crystal & symmetry & system & experiment & theory & remark & result \\
\hline
AlGaLa$_2$O$_6$ & C2/m & point defect $\mathrm{V_{Ga}}^{×}$, 40-atom cell & - & LDA & - & total spin moment per cell 2.951 μ_B; largest on-site spin moment 0.238 μ_B \\
MoNbTaW$_5$ & R3m & point defect $\mathrm{W_{Ta}}^{×}$, 32-atom cell, from the pure elements & - & PET-OMAD-S (machine-learned potential) & - & formation enthalpy 0.2 eV \\
ordered In$_{0.5}$Al$_{0.5}$N & Cm & - & - & PBE & - & lattice parameter a 11.01 Å; b-axis lattice constant 3.328 Å; cell length c 9.472 Å; angle β between the conventional lattice vectors a and c 114.8 deg \\
BN & P$\bar{6}$m2 & 2D sheet, 5 layers & - & LDA & - & VBM depth below vacuum 6.1 eV \\
(010) AlAsCoNi surface & Pmc2$_1$ & 11.4 Å film & - & MACE-MPA-0 (machine-learned potential) & - & surface energy 1.8 J/m^2 \\
AsNbP & - & thin film exposing the (100) face, about 8 Å thick (on the ordered crystal's own axes), with Ge for the outermost As & - & PBEsol & - & average nearest-neighbor distance ⟨d$_{NN}$⟩ 2.405 Å; geometric thickness (center to center of the outermost atoms) 6.387 Å; distance from a substituent to the closest unsubstituted atom of the slab 2.660 Å \\
(11$\bar{2}$0) InN surface & - & 5.4 Å film & bulk InN (P63mc): band gap 0.7 eV (approximate) & HSEsol & - & calculated E$_g$ (direct) 1.163 eV \\
(0001) Cu$_3$InO$_2$ surface & R$\bar{3}$m & 9.7 Å film & - & r2SCAN & - & surface energy 0.2 J/m^2 \\
H4MgZnO4 & C2/m & - & - & PBE+D3(BJ) & doubtful & hole effective mass (harmonic mean over directions) 1.346 m₀ \\
BaCd2Sb2 & P-3m1 & - & - & PBEsol & - & density of electronic states g(E) within roughly 0.4 eV on either side of the Fermi level 0.049 states/eV per atom \\
α-Pt$_2$Si & - & - & - & PBE & - & density of electronic states g(E) within roughly 0.4 eV on either side of the Fermi level 0.268 states/eV per atom \\
NiCuO4 & Imma & (110) surface, 4.0 Å film & - & PBEsol & - & calculated bandgap 0.0 eV \\